First-principles data

HSE06 run on silicon, Ruᵢ, charge -1, spin 1/2, about D2d symmetry, nucleus: Si with 4 Si at 2.36 Å, 6.09 Å from the atom with the most spin, mean of 8 alike (remark: the isotropic part lacks core polarization) finished: smallest-magnitude principal value of the ²⁹Si hyperfine tensor = 3.89 MHz, median-magnitude eigenvalue of A(²⁹Si) = 4.57 MHz, largest-magnitude principal value of the ²⁹Si hyperfine tensor = 4.67 MHz
HSE06 run on 3C-SiC [F-43m], O on C's site next to a vacancy of Si, 3C polytype, charge 0, spin 1, about C3v symmetry, nucleus: Si with 4 C at 1.83 to 1.91 Å, 1.83 Å from the atom with the most spin, mean of 3 alike (remark: the isotropic part lacks core polarization) finished: smallest-magnitude principal value of the ²⁹Si hyperfine tensor = 12.6 MHz, median-magnitude eigenvalue of A(²⁹Si) = 12.7 MHz, largest-magnitude principal value of the ²⁹Si hyperfine tensor = 13.0 MHz